Computed values

2H-MoSe$_2$ (P6$_3$/mmc), substitutional vanadium on the Mo site, x_V = 25%
functional: PBEsol+SOC
remark: doubtful: the moment doesn't fit the electron count, so bands are partly filled on this k-mesh
net spin moment of the cell: 0.748 μB
largest spin moment on one atom: 0.734 μB
largest orbital moment on one atom, in size: 0.011 μB

CaLa2Ni4Ga2 (C2/m), (110) surface, 7.6 Å film
functional: DFT-PBEsol
surface energy: 1.34 J/m²

Sc$_3$GaN$_4$ (C2/m), neutral vacancy on the N sublattice (V$_{\mathrm{N}}$) (next to 1 Ga and 5 Sc), 32-atom cell, chemical potentials of the pure elements
functional: SCAN+rVV10
remark: doubtful: it includes the strain energy of another functional's geometry
formation energy: 3.98 eV

CaAuBiSe$_3$ (P2$_1$/m)
functional: PET-OMat-S (machine-learned potential)
volume: 26.1 Å³ per atom

Pt$_3$B (P222$_1$), substitutional Ga on the B site (Ga$_{\mathrm{B}}$), 1 out of 8
functional: DFT-r2SCAN
lattice constant a: 3.856 Å
lattice constant b: 7.333 Å
lattice constant c: 4.008 Å
mean distance from the doped site to its 6 nearest neighbours: 2.423 Å
change in volume per atom: 2.763 %

CaAgCuSi$_2$ (I-4m2), (100) surface, t$_{film}$ = 4.1 Å
functional: DFT-HSE06
remark: doubtful: it includes the strain energy of another functional's geometry
surface energy: 1.07 J/m²

WRu$_3$CoSi$_5$ (P4mm), (110) surface, t$_{film}$ = 4.1 Å
functional: HISS
density of states within about 0.2 eV of the Fermi level: 0.369 states/eV per atom

NaAlSe$_2$ (C2/m)
functional: HISS
mean electron effective mass: 0.30 electron masses

TiVN (P3m1), neutral Ti vacancy, 27-atom cell
functional: r2SCAN+rVV10
density of states within about 0.4 eV of the Fermi level: 0.550 states/eV per atom

V$_5$Ni (C2/m), substitutional Ta on the vanadium site (Ta$_{\mathrm{V}}$) (site 1 of 3), 1 out of 20
functional: DFT-HSE06
substitution energy: 0.24 eV

TaNb$_2$N$_3$ (Imm2), substitutional vanadium on the Nb site (site 2 of 2), 1 out of 8
functional: PET-OMAD-S (machine-learned potential)
substitution energy: 0.26 eV

NbCu$_2$ (I4/mmm), (101) surface, t$_{film}$ = 10.5 Å
functional: r2SCAN+SOC
work function: 4.42 eV

Ba2TaAs3 (Cmcm), neutral As-on-Ta antisite, 24-atom cell, from the pure elements
functional: DFT-HSE06
remark: doubtful: it includes the strain energy of another functional's geometry
formation energy: 3.18 eV

Y$_3$AlSe$_2$, (001) surface slab, ≈13-Å-thick layer with the outermost Y substituted by La, indices in the ordered crystal's lattice basis
functional: DFT-PBEsol
density of states within about 0.2 eV of the Fermi level: 0.223 states/eV per atom

BaSr$_2$Ti$_3$O$_9$ (P4/mmm), neutral vacancy on the Sr sublattice (V$_{\mathrm{Sr}}$), supercell of 30 atoms
functional: DFT-r2SCAN
net spin moment of the cell: 1.997 μB
largest spin moment on one atom: 0.169 μB

La$_3$RhAl$_3$Sn$_2$ (P-62m), (10-10) surface, t$_{film}$ = 6.4 Å
functional: DFT-HSE06
calculated band gap: 0.00 eV